First-principles data

We ran DFT-r2SCAN on an additional Pt atom in organosilicate glass (SiCOH) with a 25% fraction of CH2 bridging groups (net charge +1, mean of per-cell minimum-energy sites) (remark: this method missed its lab check; the glass is a bond-switching model) and found that its distance from Pt to its nearest atom is 1.92 Å.